Calculated properties

According to r2SCAN on HSE06 geometries, the F_{O}–Zr_{Hf} pair in ferroelectric orthorhombic hafnium dioxide (charge 0, spin 1/2, on the O site with 3 Hf at a mean 2.10 Å, about C1 symmetry, nucleus: Hf with 7 O at 2.05 to 2.23 Å, 3.38 Å from the atom with the most spin) (remark: the electron may be partly the host's own) has a Voronoi atomic spin population ρ of 0.023 electrons.